DFT results

| Crystal | Symmetry | System | Method | Remark | Result |
|---|---|---|---|---|---|
| slab of Pca2_1 Hf0.5Zr0.5O2(111) in contact on both sides with the (111) surface of short-circuited iridium electrodes | - | 10 cation layers thick, ordered alloy, fcc Ir strained to match the film, abrupt interfaces, single domain, polarization relative to cubic fluorite | LDA on r2SCAN+rVV10 geometries | not checked against measurements | out-of-plane electric field in the film (negative when opposite to the polarization) 0.5 MV/cm |
| NH3-assisted hydrolysis of the Si–N bond in the silicon nitride cluster model Si(NH2)F2-N(SiH3)2 in aqueous solution | - | 3 additional explicit water molecules, 1 M etchant, associative mechanism | B3LYP-D4/C-PCM | this method missed its lab check; ωB97M-V's Si-N barriers are far below those from measured etch rates | Gibbs free energy increase at 25 °C between the two points that define the ωB97M-V barrier 36.6 kJ mol⁻¹ |
| cleavage of CH2CHCH2* into CH2CCH2* + H* on a NiSi2(111) slab terminated by Si and pre-covered by 5.2 CH3 per nm² | - | surface cell area 1.15 nm² | harmonic transition-state theory on rev-vdW-DF2 | this method missed its lab check on clean surfaces' barriers | log₁₀ of the forward rate constant kf (s⁻¹) at 200 °C -0.4; log₁₀ of the forward rate constant kf (s⁻¹) at 300 °C 1.8; log₁₀ of the forward rate constant kf (s⁻¹) at 400 °C 3.3; log10 of the reverse reaction rate per site in s⁻¹ at unit coverages and 300 °C 4.5 |
| SiO2 (amorphous, free surface OH: 1.4 nm⁻²) | - | etch step (*O)2SiF2 + H2O(g) → (*O)SiF2(OH) + *OH (H2O breaking the Si-O back bond; once the site has reacted with 1 HF), Si site with initial bond lengths Si-F 1.58, 1.58 Å and Si-O 1.59, 1.61 Å, breaking the 1.61 Å bond, 1.45 nm² cell | r2SCAN+rVV10 | one patch of a glass that a learned potential made; one site of one small amorphous model; the surface is metastable, as it has a lower form; charges from the smooth valence density | total Bader charge Q of the gas-derived atoms in the TS structure -0.07 e; net charge of the gas-derived atoms from Bader analysis of the adsorbed product state -0.11 e |
| gas-phase reaction GaMe2(iPr) → GaHMe2 + propene | - | - | transition-state theory on r2SCAN-D4//PBE0-D3(BJ) | not checked against measurements | base-10 logarithm of the high-pressure limiting rate constant (in s⁻¹) at 200 °C -1.9; base-10 logarithm of the high-pressure limiting rate constant (in s⁻¹) at 300 °C 0.7; base-10 logarithm of the high-pressure limiting rate constant (in s⁻¹) at 400 °C 2.6 |
| the reaction Si2H6* + F* → SiH3SiH2* + HF* on Ir(211) precovered with 12.8 F per nm² | - | 1.09 nm² cell | optB88-vdW//rev-vdW-DF2 | the same calculation in rev-vdW-DF2 missed its lab check on clean surfaces' barriers; the layer rearranges into a higher form than its reference, and a lower one may exist; a pose with a barely broken bond is lower; an adsorbed state may be short-lived; it may split as it lands; an earlier saddle may be higher; the top lies below the separated reactants or products | Ea relative to separately adsorbed reactants -0.27 eV |
| Ga2O3 in the amorphous state | - | O atom (neighbours Ga at 1.81 Å (which has 4 O), Ga at 1.86 Å (5 O), Ga at 2.15 Å (5 O)), defect-free quenched configuration #6 | HSE06 ΔSCF on r2SCAN geometries | not checked against measurements; a learned potential made the glass | ΔEB(O 1s) with respect to the pristine-film O average -0.65 eV |
| amorphous 1:1:2 indium-gallium-zinc oxide | - | O atom (neighbours Ga at 1.85 Å (which has 4 O), Zn at 1.92 Å (5 O), In at 2.04 Å (5 O); 3.28 Å from the defect) at an O vacancy (charge 0; the missing O was bonded to 1 In, 1 Ga and 2 Zn; nearest metals Ga at 1.6 Å, In at 1.6 Å, Zn at 2.7 Å, Zn at 2.9 Å and Ga at 3.1 Å) | r2SCAN ΔSCF | not checked against measurements; a learned potential made the glass | ΔEB(O 1s) with respect to the pristine-film O average -0.11 eV |
| reduced-density amorphous InGaZnO4 (ρ = 4.75 g cm⁻³) | - | O atom (bonded to 1 In and 2 Ga; 2.58 Å from the defect) at an O vacancy holding two H (charge 0; as two H on metals; the missing O was bonded to 2 In, 1 Ga and 1 Zn; nearest metals In at 2.0 Å, Ga at 2.3 Å, Zn at 2.6 Å, In at 2.6 Å and Zn at 3.5 Å) | LAK on r2SCAN geometries | such values missed their lab check; a learned potential made the glass; includes a lasting rearrangement of the glass | electric quadrupole coupling constant C_Q of the O-17 nucleus -5.28 MHz |
| the reaction MoOCl4* + Al* → MoOCl3* + AlCl* on Mo(110) precovered with 14.3 Al per nm² | - | 1.12 nm² cell | r2SCAN+rVV10//rev-vdW-DF2 | the same calculation in rev-vdW-DF2 missed its lab check on clean surfaces' barriers; only an estimate, as no saddle converged; the clean surface's value is doubtful | ETS(covered) − ETS(clean), both relative to the gas phase 3.04 eV |
| intermediate of the gas-phase ligand exchange PtH(MeCp)(CH3)2 + AlH3 → PtH2(MeCp)(CH3) + AlH2(CH3) | - | singlet state, old and new bonds both present | ωB97M-V//ωB97X-D3(BJ) | not checked against measurements | 298 K enthalpy referenced to the isolated reactants -23.8 kJ mol⁻¹ |
| wurtzite gallium mononitride | P6_3mc | pair made of a cadmium substitutional on gallium and a silicon substitutional on gallium, lowest-energy configuration for each charge state | DD-r2SCAN | not checked against measurements | defect relaxation volume in charge state +1 at EF = E_VBM 3.5 Å³; relaxation volume in charge state +1 with the Fermi level at the conduction band minimum 9.5 Å³; dE_f/dε_∥ ((001) biaxial strain, tension positive, charge state +1, EF = E_VBM) -87 meV/%; lowest slope of formation energy vs. tensile strain among defect orientations, uniaxial stress along [100], charge +1, Fermi level at the valence band maximum -70 meV/%; strain coefficient of the formation energy (tension positive) for uniaxial loading along [100] with free lateral relaxation, most positive over orientations, charge +1, Fermi level at EV -3 meV/% |
| substitutional Mo_Ni at the coincidence boundary between NiAl (110) and bcc Ta (110) | - | solute on the most compressed Ni position, 1 solute per 0.70 nm² of interface area, 2:3 surface unit-cell matching, 0° relative rotation, Ta strains 0.1% and 0.1% | r2SCAN | not checked against measurements; an idealized interface, with no sites tried inside the Ta | energy of the segregated solute minus that of the solute on a substitutional site in bulk NiAl 0.01 eV |
| near-interface Ge_Si in an a-SiO2/a-InGaZnO4 stack | - | 2.4 Å into the amorphous SiO2 from interface 2, at a site bonded to 4 O, Fermi level at the VBM of amorphous InGaZnO4, against Ge and Si | r2SCAN | one site in one model; not checked against measurements | E_f (q = 0) 3.75 eV |
| non-crystalline In-Zn oxide of metal composition In:Zn = 1:2 | - | Zn atom (bonded to 4 O; 3.19 Å from the defect) at interstitial H (charge -1; as H on metal; nearest metals Zn at 1.8 Å, In at 2.0 Å, Zn at 2.8 Å, Zn at 3.0 Å and In at 3.0 Å) | r2SCAN | not checked against measurements; a learned potential made the glass; usually not the lowest form at this charge; without the cell's charged background, about 0.2 eV higher per unit of positive charge; with the core hole its sign may differ | initial-state contribution to the Zn 1s binding energy shift from the average over Zn atoms in the defect-free film -0.03 eV; Zn 1s binding energy shift without final-state effects, relative to the same atom in the absence of the defect -0.01 eV |
| amorphous 2:1:3 indium-gallium-zinc oxide | - | O atom (bonded to 1 In, 1 Ga and 2 Zn; 3.94 Å from the defect) at an O vacancy holding two H (charge +2; as one H on metal and a hydroxyl; the missing O was bonded to 2 In and 2 Zn; nearest metals In at 2.1 Å, In at 2.2 Å, Zn at 2.6 Å, Zn at 3.1 Å and Zn at 3.2 Å) | r2SCAN | such values missed their lab check; a learned potential made the glass | electric quadrupole coupling constant C_Q of the O-17 nucleus 3.22 MHz; EFG asymmetry parameter η 0.22 |
| loss of one H atom from adsorbed CHCHCHCHCHCH to the Rh(100) surface, leaving CHCHCHCCHCH* and H* | - | - | harmonic transition-state theory on optB88-vdW//rev-vdW-DF2 | the same calculation in rev-vdW-DF2 missed its lab check on barriers | log₁₀ of the forward rate constant kf (s⁻¹) at 200 °C 7.8; log₁₀ of the forward rate constant kf (s⁻¹) at 300 °C 8.8; log₁₀ of the forward rate constant kf (s⁻¹) at 400 °C 9.5; log10 of the reverse reaction rate per site in s⁻¹ at unit coverages and 300 °C 7.5 |
| uncovered Ru(0001) substrate | - | one impact of a neutral 50 eV Ar atom, normally incident, aimed 0.77 Å from a top-layer Ru atom and 1.30 Å from one 2.0 Å deep, substrate temperature 0 K, depths relative to the highest substrate atom, negative above it | r2SCAN molecular dynamics | one trajectory, not a mean | projectile kinetic energy Ek at time 24.4 fs 16.00 eV; projectile kinetic energy Ek at time 31.5 fs 13.32 eV; projectile kinetic energy Ek at time 48.6 fs 15.01 eV; projectile kinetic energy Ek at time 63.4 fs 16.73 eV; projectile kinetic energy Ek at time 70.6 fs 16.87 eV; projectile kinetic energy Ek at time 85 fs 16.89 eV |
| (110) face of GaP, otherwise bare | - | reaction H* + H* → H2(g) (recombinative desorption) at two bonded surface atoms (Ga-H and P-H), 1.25 nm² supercell | rev-vdW-DF2//r2SCAN+rVV10 | not checked against measurements | reaction energy to the separated products 0.38 eV |
| reaction Al(CH3CH(CH2)CH3)3(g) + 1/2 [CoCl2]2(g) → Co(s) + Al(CH3CH(CH2)CH3)Cl2(g) + 2 CH3C(CH2)CH3(g) + H2(g) | - | - | ωB97M(2) with measured sublimation enthalpies | the same calculation in ωB97M-V missed its lab check | 298 K reaction enthalpy -1.06 eV |
| cubic Sc2O3 | Ia-3 | Cu migration by the interstitial mechanism, path: the lowest for long-range travel, charge +2 | HSE06 | not checked against measurements | E_mig 0.85 eV |
| pristine β-Si3N4(10-10) | - | Si atom (bonded to 4 Cl) of intact adsorbed SiCl4, adsorption density 0.76 nm⁻² | PBEsol ΔSCF on r2SCAN+rVV10 geometries | not checked against measurements; at best metastable, as a reacted form is lower; less sure, as electrons probably drifted into a level that the hole pulls down | XPS chemical shift of Si 2p3/2 vs. Si bonded to 4 Cl in SiCl4(g) -0.11 eV |
| anatase titanium(IV) oxide | I4_1/amd | pair made of a fluorine substitutional on oxygen and a nitrogen substitutional on oxygen, charge +1, spin 1/2, about Cs symmetry, nucleus: N with 3 Ti at 2.00 to 2.05 Å, part of the defect and with the most spin | r2SCAN on HSE06 geometries | this charge is never the stable one; in a test radical the isotropic part was over 25% off the all-electron value | isotropic hyperfine parameter A_iso of ¹⁴N 44.1 MHz; axial part b of the ¹⁴N hyperfine interaction (A∥ = a_iso + 2b) 36.3 MHz |
| gaseous TaCl5(NCMe) | - | name: (acetonitrile)pentachlorotantalum | B2GP-PLYP-D3(BJ)//ωB97X-D3(BJ) | not checked against measurements; the ion may have a lower form | AEA 1.99 eV |